DFT results

## ordered Sn0.2Si0.8C (R3m, no. 160), neutral missing carbon atom (site 5 of 5), 40-atom cell, from the pure elements
PBEsol results
defect formation energy: 3.36 eV

## HgPSe3 (C2/c, no. 15)
r²SCAN+rVV10 results
remark: doubtful: it includes the strain energy of another functional's geometry
enthalpy of formation: -0.18 eV atom⁻¹

## NaSbTe2(11-20) surface (P3m1, no. 156), 15.6 Å film
PBEsol results
remark: doubtful: the cells may differ in a second way, such as a distortion that only some of them made, so their differences needn't come from the stated change
surface energy σ: 0.06 J/m²

## ordered LiCl0.5Br0.5(110) surface (P4/mmm, no. 123), 5.3 Å film
TPSS results
remark: doubtful: it includes the strain energy of another functional's geometry
surface energy σ: 0.07 J/m²